Calculated properties

We ran transition-state theory on rev-vdW-DF2//r2SCAN+rVV10 on the reaction O-H* + HfI4 → O-HfI3* + HI at a full inhibitor layer of butanethiol (bound by BuSH + OH* → C4H9S* + H2O; 3.3 per nm²), less one molecule per cell, on amorphous HfO2 with 6.7 OH per nm² (1.19 nm² cell, gas at 10 Pa) (remark: not checked against measurements; one patch of a glass that a learned potential made; the separated products may be too high; with estimated vibrations) and found that its Arrhenius desorption energy E_des of the gaseous product, T = 250 °C is 0.37 eV and its log10 of the desorption rate constant of the gaseous product in s⁻¹ at 250 °C is 12.0.
When the reaction O-H* + Hf(OtBu)4 → O-Hf(OtBu)3* + tBuOH (Hf(OtBu)4 = tetrakis(tert-butoxo)hafnium) on a-TiO2 (4.1 OH/nm²) (surface cell area 1.46 nm², p = 10 Pa) is calculated with transition-state theory on rev-vdW-DF2//r2SCAN+rVV10 (remark: not checked against measurements; an upper limit; one patch of a glass that a learned potential made; the path is probably at a poor site), the Arrhenius desorption energy E_des of the gaseous product, T = 250 °C is 0.65 eV and the log10 of the desorption rate constant of the gaseous product in s⁻¹ at 250 °C is 12.2.
We ran transition-state theory on optB88-vdW//r2SCAN+rVV10 on the reaction Mo(CO)6 → Mo(CO)5* + CO at a full inhibitor layer of 1,3-dimethylimidazol-2-ylidene (bound by IMe + H* → C5H9N2*; 0.7 per nm²) on a-SiO2 (4.1 OH/nm²) (surface cell area 1.45 nm², p = 10 Pa) (remark: not checked against measurements; one patch of a glass that a learned potential made; the slab has a lower form; with estimated vibrations) and found that its Arrhenius desorption energy E_des of the gaseous product, T = 250 °C is 0.19 eV and its log10 of the desorption rate constant of the gaseous product in s⁻¹ at 250 °C is 11.7.
We ran transition-state theory on ωB97M-V//r2SCAN+rVV10 on the reaction [C4H10O3P]* + Mo(cht)(CO)3 → [C4H10O3P]Mo(cht)(CO)2* + CO (Mo(cht)(CO)3 = tricarbonyl(cycloheptatriene)molybdenum) at a full inhibitor layer of butylphosphonic acid (bound by BuPO3H2 + OH* → PC4H10O3* + H2O; 5.4 per nm²), less one molecule per cell, on a-Al2O3 (7.2 OH/nm²) (surface cell area 1.11 nm², p = 10 Pa) (remark: not checked against measurements; one patch of a glass that a learned potential made; the reference layer relaxed to a lower form; the separated products may be too high; the slab has a lower form; with estimated vibrations) and found that its Arrhenius desorption energy E_des of the gaseous product, T = 250 °C is 0.45 eV and its log10 of the desorption rate constant of the gaseous product in s⁻¹ at 250 °C is 11.5.
We ran transition-state theory on HSE06-D3(BJ)//r2SCAN+rVV10 on the reaction N-H* + Ru(EtCp)2 → N-Ru(EtCp)* + EtCpH (Ru(EtCp)2 = bis(ethylcyclopentadienyl)ruthenium) at a full inhibitor layer of acetic acid (bound by AcOH + NH2* → C2H3O2* + NH3; 4.3 per nm²), less one molecule per cell, on amorphous Si3N4 with 4.3 NH2 and 4.3 NH per nm² (1.16 nm² cell, gas at 10 Pa) (remark: not checked against measurements; its edge-sharing tetrahedra may be unusually reactive; one patch of a glass that a learned potential made; the separated products may be too high; the slab has a lower form; with estimated vibrations) and found that its Arrhenius desorption energy E_des of the gaseous product, T = 250 °C is 1.09 eV and its log10 of the desorption rate constant of the gaseous product in s⁻¹ at 250 °C is 7.9.